Simulation summary

amorphous Al2O3 surface with an OH density of 7.2 nm⁻², reaction Mo(CO)6 → Mo(CO)5* + CO at a full inhibitor layer of butyl(dimethylamino)dimethylsilane (bound by SiMe2(nBu)(NMe2) + H* → SiC6H15* + C2H7N; 2.7 per nm²), less one molecule per cell,, 1.11 nm² periodic slab, gas held at 10 Pa; transition-state theory on r2SCAN+rVV10 (remark: not checked against measurements; one patch of a glass that a learned potential made; the reference layer relaxed to a lower form; the slab has a lower form; with estimated vibrations); log10(r_net / s⁻¹) per site at 150 °C, competing reactions neglected -14.3; log10(r_net / s⁻¹) per site at 250 °C, competing reactions neglected -11.6; log10(r_net / s⁻¹) per site at 350 °C, competing reactions neglected -9.8
amorphous SiO2 surface with an OH density of 4.1 nm⁻², reaction benzotriazole → C6H4N3* + H* (by N-H scission, opening one of the surface's Si-O bonds), 1.45 nm² periodic slab, gas held at 10 Pa; transition-state theory on rev-vdW-DF2//r2SCAN+rVV10 (remark: this method missed its lab check on sticking probabilities; one patch of a glass that a learned potential made; the product can fall back, so it assumes a further step that takes 1 s; the slab has a lower form; with estimated vibrations); log10(r_net / s⁻¹) per site at 150 °C, competing reactions neglected -11.3; log10(r_net / s⁻¹) per site at 250 °C, competing reactions neglected -11.2; log10(r_net / s⁻¹) per site at 350 °C, competing reactions neglected -11.8; log10(r_net / s⁻¹) per site at 450 °C, competing reactions neglected -12.3
amorphous HfO2 with 6.7 OH per nm², reaction O-[C8H11O2Si]* + Hf(NMe2)4 → O-Hf(NMe2)3* + [C8H11O2Si]NMe2* (Hf(NMe2)4 = tetrakis(dimethylamido)hafnium) at a full inhibitor layer of trimethoxy(phenyl)silane (bound by SiPh(OMe)3 + H* → SiC8H11O2* + CH4O; 2.5 per nm²), less one molecule per cell,, 1.19 nm² cell, gas at 10 Pa; transition-state theory on HSE06-D3(BJ)//r2SCAN+rVV10 (remark: not checked against measurements; an unconfirmed saddle; one patch of a glass that a learned potential made; the product can fall back, so it assumes a further step that takes 1 s; the reference layer relaxed to a lower form; with estimated vibrations); log10(r_net / s⁻¹) per site at 150 °C, competing reactions neglected -25.0; log10(r_net / s⁻¹) per site at 250 °C, competing reactions neglected -24.2; log10(r_net / s⁻¹) per site at 350 °C, competing reactions neglected -23.7
amorphous Si3N4 surface with 4.3 NH2 nm⁻² and 4.3 NH nm⁻², reaction N-H* + SiMe2(nBu)(NMe2) → N-SiMe2(nBu)* + HNMe2 (SiMe2(nBu)(NMe2) = butyl(dimethylamino)dimethylsilane), 2.33 nm² periodic slab, gas held at 10 Pa; transition-state theory on ωB97M-V//r2SCAN+rVV10 (remark: r2SCAN+rVV10 missed its lab check on sticking probabilities; its edge-sharing tetrahedra may be unusually reactive; one patch of a glass that a learned potential made; the slab has a lower form); log10(r_net / s⁻¹) per site at 150 °C, competing reactions neglected -10.4; log10(r_net / s⁻¹) per site at 250 °C, competing reactions neglected -9.2; log10(r_net / s⁻¹) per site at 350 °C, competing reactions neglected -8.3; log10(r_net / s⁻¹) per site at 450 °C, competing reactions neglected -7.7
clean TiN(100), reaction acetone → C3H5O* + H* (by C-H scission, with the H going to the surface's N), 1.16 nm² periodic slab, gas held at 10 Pa; transition-state theory on r2SCAN+rVV10 (remark: this method missed its lab check on sticking probabilities; its electronic state is in doubt; the product can fall back, so it assumes a further step that takes 1 s; with estimated vibrations); log10(r_net / s⁻¹) per site at 150 °C, competing reactions neglected -4.7; log10(r_net / s⁻¹) per site at 250 °C, competing reactions neglected -5.8; log10(r_net / s⁻¹) per site at 350 °C, competing reactions neglected -7.0; log10(r_net / s⁻¹) per site at 450 °C, competing reactions neglected -7.9
Mo (110), bare, reaction Mo(CO)6 → Mo(CO)5* + CO* at a full inhibitor layer of butanal (bound by butanal → C4H7O* + ½ H2; 5.9 per nm²), 1.54 nm² periodic slab, gas held at 10 Pa; transition-state theory on optB88-vdW//r2SCAN+rVV10 (remark: not checked against measurements; from a constrained structure, not a true saddle; the final products' energy is unknown; with estimated vibrations); log10(r_net / s⁻¹) per site at 150 °C, competing reactions neglected -54.1; log10(r_net / s⁻¹) per site at 250 °C, competing reactions neglected -44.4; log10(r_net / s⁻¹) per site at 350 °C, competing reactions neglected -37.8
bare Ru(0001), reaction Hf(MeCp)2Me(OMe) → Hf(MeCp)2(OMe)* + Me* (Hf(MeCp)2Me(OMe) = methoxo(methyl)bis(methylcyclopentadienyl)hafnium) at a full inhibitor layer of 3-hexyne (bound by hexyne → C6H9* + ½ H2; 3.2 per nm²), less one molecule per cell,, 1.57 nm² cell, gas at 10 Pa; transition-state theory on r2SCAN+rVV10 (remark: not checked against measurements; a product has no bond to the surface, and might desorb; an unconfirmed saddle; the product can fall back, so it assumes a further step that takes 1 s; with estimated vibrations); log10(r_net / s⁻¹) per site at 150 °C, competing reactions neglected -16.8; log10(r_net / s⁻¹) per site at 250 °C, competing reactions neglected -17.0; log10(r_net / s⁻¹) per site at 350 °C, competing reactions neglected -17.1
bare Cu(111), reaction [C5H4N]* + HfCp(NMe2)3 → NMe2* + [C5H4N]Hf(C5H5)(NMe2)2* (HfCp(NMe2)3 = (cyclopentadienyl)tris(dimethylamido)hafnium) at a full inhibitor layer of pyridine (bound by pyridine → C5H4N* + ½ H2; 4.7 per nm²), 1.48 nm² cell, gas at 10 Pa; transition-state theory on rev-vdW-DF2//r2SCAN+rVV10 (remark: not checked against measurements; from a constrained structure, not a true saddle; the final products' energy is unknown; with estimated vibrations); log10(r_net / s⁻¹) per site at 150 °C, competing reactions neglected -63.4; log10(r_net / s⁻¹) per site at 250 °C, competing reactions neglected -51.8; log10(r_net / s⁻¹) per site at 350 °C, competing reactions neglected -43.9